Calculated properties

Within r2SCAN, Sc8Ti7N14 (space group P-1) is found to have a density of 4.73 g/cm³, an energy above competing phases of 26 meV/atom, a cohesive energy of 6.57 eV/atom and a states at Fermi level of 0.33 per eV per atom.
Within r2SCAN, Cu4NiSr (space group Cmmm) is found to have a density of 7.28 g/cm³, a cohesive energy of 3.73 eV/atom and a states at Fermi level of 0.328 per eV per atom.
In3Zr2Na (space group P4/mmm) was studied in r2SCAN+rVV10, where its density equals 6.67 g/cm³, its cohesive energy equals 3.83 eV/atom and its states at Fermi level equals 0.643 per eV per atom.
nickel monophosphide (space group Cmcm) was studied in r2SCAN, where its density equals 5.84 g/cm³, its energy above competing phases equals 319 meV/atom, its cohesive energy equals 4.19 eV/atom and its states at Fermi level equals 0.63 per eV per atom.
Within PBEsol, PtIr3P2 (space group I41md) is found to have a density of 16.13 g/cm³, an energy above competing phases of 11 meV/atom and a states at Fermi level of 0.19 per eV per atom.
Within r2SCAN, Hf4CuSe4S4 (space group F-43m) is found to have a density of 6.67 g/cm³, an energy above competing phases of 48 meV/atom, a cohesive energy of 5.45 eV/atom and a states at Fermi level of 0.30 per eV per atom.
Within r2SCAN, tetragonal barium peroxide is found to have a density of 5.64 g/cm³, an energy above competing phases of -191 meV/atom and a cohesive energy of 4.64 eV/atom. In experiments on it, the density is 5.43 g/cm³ (tetragonal).
TcWTaC2N (space group P3m1) was studied in r2SCAN, where its density equals 13.34 g/cm³, its energy above competing phases equals 145 meV/atom, its cohesive energy equals 7.42 eV/atom and its states at Fermi level equals 0.21 per eV per atom.